Computed values

TiSi₄C₅ (No. 160) | DFT-PBEsol | total (electronic + ionic) dielectric constant 14.2
Mg₂SiO₄ (No. 36), +2.4% biaxial strain parallel to (001) | DFT-r2SCAN | total (electronic + ionic) dielectric constant 21.5; vs expt.: unstrained Mg2SiO4 (forsterite, Pnma): static permittivity = 6.2 (298 K)
MgZn₅GeO₈ (No. 71) | DFT-PBEsol | total (electronic + ionic) dielectric constant 16.5
SrSiO3 (Pm-3m), at 10 GPa | SG4 | total (electronic + ionic) dielectric constant 15.4; vs expt.: SrSiO3 (C2/c) at ambient pressure: static permittivity = 7 (approximate value)
NaLi5O6 (Cm) | DFT-r2SCAN | total (electronic + ionic) dielectric constant 10.0
Na₂ZnSiTe₄ (No. 82) | DFT-PBEsol | total (electronic + ionic) dielectric constant 11.3
TlSbTeO₆ (No. 149) | DFT-PBEsol | total (electronic + ionic) dielectric constant 11.2
LiLaTe₂ (No. 166) | r2SCAN+D4 | total (electronic + ionic) dielectric constant 21.0
SrCa₃Sn₂O₈ (No. 6) | DFT-r2SCAN | total (electronic + ionic) dielectric constant 11.6
GaAlInB₂N₅ (No. 8), under biaxial strain of -2.4% in the (001) plane, other dimensions fixed | DFT-r2SCAN | total (electronic + ionic) dielectric constant 12.3
RbMgAsBr5Cl (P1) | DFT-PBEsol | total (electronic + ionic) dielectric constant 9.8
CdN₆ (No. 5) | DFT-PBEsol | total (electronic + ionic) dielectric constant 8.0
CsLiGeF₆ (No. 149) | DFT-r2SCAN | total (electronic + ionic) dielectric constant 5.2
KB₂NbO₆ (No. 148) | DFT-r2SCAN | total (electronic + ionic) dielectric constant 11.6
BaInAlTe4 (P4/nbm) | DFT-PBEsol (remark: doubtful) | total (electronic + ionic) dielectric constant 11.9
ZrSi₃C₄ (No. 115) | DFT-PBEsol (remark: doubtful) | total (electronic + ionic) dielectric constant 15.7
Na₂CaSnSTe₃ (No. 8), +3% biaxial strain parallel to (100) | DFT-PBEsol (remark: doubtful) | total (electronic + ionic) dielectric constant 7.8
KF₂H (No. 194) | DFT-PBEsol | total (electronic + ionic) dielectric constant 4.5
BaZnOTe (P63mc) | DFT-r2SCAN | total (electronic + ionic) dielectric constant 11.4
MgZn₄Te₂Se₃ (No. 8) | DFT-PBEsol (remark: doubtful) | total (electronic + ionic) dielectric constant 10.3
K₄IClBr₂ (No. 82), +0.75% biaxial strain parallel to (001) | DFT-PBEsol | total (electronic + ionic) dielectric constant 3.6
AgZn₂AlSe₂S₂ (No. 42) | DFT-PBEsol | total (electronic + ionic) dielectric constant 9.6
Ge₂N₂O (No. 36) | r2SCAN+D3(BJ)-ATM | total (electronic + ionic) dielectric constant 7.1
ordered Mg₀.₄Zn₀.₆Se (No. 160) | DFT-PBEsol | total (electronic + ionic) dielectric constant 9.1
chalcopyrite AgAlS₂, -2% [001] uniaxial strain | DFT-r2SCAN | total (electronic + ionic) dielectric constant 7.6
Be₆S₅O (No. 157), +1.6% biaxial strain parallel to (0001) | DFT-PBEsol | total (electronic + ionic) dielectric constant 8.2
NaYO₂ (No. 194) | DFT-r2SCAN | total (electronic + ionic) dielectric constant 14.0
BaHBrCl (Pm), -1% biaxial strain in the (001) plane | DFT-PBEsol | total (electronic + ionic) dielectric constant 8.6
MgSc₂SiN₄ (No. 121), with the lattice vectors of MgGa₂SiN₄ | r2SCAN+D3(BJ)-ATM | total (electronic + ionic) dielectric constant 9.6
Ca₂V₂O₇ (No. 2), +3% [010] uniaxial strain | DFT-PBEsol | total (electronic + ionic) dielectric constant 14.7
ordered GaP₀.₆As₀.₄ (No. 8), 1 GPa | DFT-PBEsol (remark: doubtful) | total (electronic + ionic) dielectric constant 13.5
AuAlS₂ (No. 166) | DFT-PBEsol | total (electronic + ionic) dielectric constant 10.7